First-principles data

Within WC, Pd2InAs (100) in Pmn21 (d_slab = 7.1 Å) (remark: doubtful: it includes the strain energy of another functional's geometry) is found to have a surface energy of 1.2 J/m2.

Within r2SCAN+SOC, a Pb-for-Al substitution (site 1 of 4) in TaTiAl8 in P2/m (site fraction 1/32) is found to have a density of states within about 0.4 eV of the Fermi level of 0.471 states/eV per atom.

Sn9Se16Cl2 in R3m (distant dopant pair) was studied in PBE+D3 (remark: doubtful: it includes the strain energy of another functional's geometry), where its interaction energy of the pair (negative for attraction) equals 0.026 eV.

A nanosheet of BeCl2 (beryllium chloride) in P-3m1 (1-layer) was studied in MACE-MPA-0+D3(BJ) (machine-learned potential), where its cleavage energy equals 0.2 J/m2.

Within HSE06@PBE, a Sb-for-Zr substitution in ZrO2 (zirconium oxide) in P42/nmc (site fraction 1/8) is found to have a theoretical widest gap near the Fermi level of 2.513 eV, a theoretical gap between filled and empty levels of 0.977 eV, a net spin moment of the cell of 1 μB and a largest spin moment on one atom of 0.213 μB. Experiment gives undoped ZrO2 (tetragonal, P42/nmc) a band gap of 5.8 eV.

Within optB86b-vdW, BaZn2P2 (100) in I4/mmm (d_slab = 7.9 Å) (remark: doubtful: it includes the strain energy of another functional's geometry) is found to have a surface energy of 1.0 J/m2.

Within DFT (PBEsol), CsNaF2 in R-3m is found to have a mean electron effective mass of 0.43 m_e.

hcp elemental silver (0001) (d_slab = 7.1 Å) was studied in r2SCAN+D3(BJ) (remark: doubtful: it includes the strain energy of another functional's geometry), where its surface energy equals 1.2 J/m2. In the lab, Ag (Fm-3m) shows a mean surface energy of 1.14 J/m² (crystal-vapor).

Within DFT (PBEsol), Rb4Cl3F in Pm-3m is found to have a highest zone-centre vibration of the computed cell of 143.9 cm⁻¹.

Within DFT (PBE), Sc3CuS3Te2 in P-62m is found to have a volume of 33 Å³/atom.

Within LAK, SnSi in P63mc is found to have a formation energy of 0.2 eV/atom.

WC-type niobium mononitride in P-6m2 was studied in DFT (r2SCAN), where its formation energy equals -1.3 eV/atom. In experiments on NbN (phase not stated), the formation enthalpy is -246.86 kJ/mol (298 K).